Simulation summary

Crystal  Space group  Case  Theory  Remark  Result
InBP2  No. 156  -  TASK  -  D(E) averaged from about 0.4 eV below to about 0.4 eV above EF 0.062 states/eV per atom
AgKSe  No. 129  (100) surface, film thickness 4.4 Å  HSE06  -  electron affinity χ 1.7 eV
AgPt  No. 129  (110) surface, film thickness 7.9 Å  mBEEF  -  WF 4.9 eV
InAu2Zr3  No. 123  Hf-on-Zr substitution (next to 4 Au, 4 In and 4 Zr), 1/12 substitution  r2SCAN+SOC  -  D(E) averaged from about 0.4 eV below to about 0.4 eV above EF 0.847 states/eV per atom
Sr2Pd3  Cmce  (110) surface, 7.2 Å film  HSE06  -  WF 3.1 eV
Rb2VCl4Br2  I4/mmm  (100) surface, 10.6 Å film  HSE06  -  calculated band gap 2.0 eV
Au4PdY  No. 160  Cd-on-Au substitution (6-fold site), 6.25% Cd doping  MS0  -  D(E) averaged from about 0.4 eV below to about 0.4 eV above EF 0.413 states/eV per atom
Zn8N4HF3  No. 21  -  PET-MAD-S 1.6 (machine-learned potential)  doubtful: the cell and its end members may not have kept one structure  ΔE_mix vs. I41/amd Zn2NF and I41/amd Zn2NH -7.991 meV/atom